Computed values

ClF3 adsorbed on GaN(0001) with NH2 on 3/4 of the top Ga atoms and NH3 on the remaining 1/4 (0.95 intact molecules per nm²) was studied in rev-vdW-DF2//r2SCAN+rVV10 (remark: not checked against measurements; the slab has an unscreened polarization field; at best metastable, as a reacted form is lower in r2SCAN+rVV10), where its adsorption energy (negative if bound) equals -0.98 eV.
[Bi(C3H4N2)(H2O)7]^3+ + C3H4N2 <=> [Bi(C3H4N2)2(H2O)6]^3+ + H2O (aqueous) (ligand, in any protonation state: pyrazole) was studied in ωB97M-V/SMD//B3LYP-D4 with 12 explicit outer waters (remark: this method missed its lab check; the method's mean absolute error on like measurements is 2.5 log units), where its log10 of the binding constant at 25 °C equals 1.5 and its standard Gibbs energy of reaction at 25 °C equals -8.8 kJ/mol.